When BeGeAs2 [I-42d] is calculated with HSE06 hybrid DFT, the volume is 19.7 Å³/atom.
When Ba2YAg5S6 [C2/m] is calculated with r2SCAN meta-GGA, the shear modulus is 23 GPa and the Young's modulus is 62 GPa.
We ran r2SCAN+rVV10 on BaAl₂O(BO₃)₂ [R32, #155] and found that its density is 3.04 g/cm³, its energy above competing phases is 45 meV/atom and its cohesive energy is 6.60 eV/atom.
When Ag₁₆Ga₇Al₈BSe₃₂ [I-4, #82] is calculated with HSEsol, the volume is 23.7 Å³/atom.
We ran r2SCAN+U on orthorhombic CaVO₃ [Pnma, #62] (element: O, face: (0 1 0)) and found that its energy of a vacancy of O in a face is 4.39 eV.
We ran r2SCAN with independent particles and HSE06's gap, at long wavelengths on Bi₁₂FeTa₃O₂₈ [P1, #1] (gap: HSE06, wavelength: 589, thickness: 500) and found that its long-wave refractive index by independent particles is 2.65 and its long-wave birefringence by independent particles is 0.092.
When a neutral Pt vacancy in HoPt7 [Fm-3m] is calculated with r2SCAN with the RPA's correction, the energy of a vacancy of Pt with the RPA's correction is 1.27 eV.
We ran HSE06 hybrid DFT on Hf₆RuMo₁₁O₄₈ [Cm, #8] and found that its computed least direct gap is 3.39 eV.
When YScAl [Cmcm, #63] is calculated with r2SCAN meta-GGA, the shear modulus is 41 GPa and the Young's modulus is 101 GPa.
When Sc₂Mg₅In [Amm2, #38] is calculated with r2SCAN meta-GGA, the volume is 22.3 Å³/atom.
When Fe₂Ni₅Al [I4/mmm, #139] is calculated with r2SCAN meta-GGA, the net magnetic moment is 0.99 μB/atom.
When BaBe₂N₂ [I4/mcm, #140] is calculated with HSE06 with spin-orbit coupling where it matters, at 300 K, the density-of-states mass of the holes in HSE06 is 9.56 mₑ.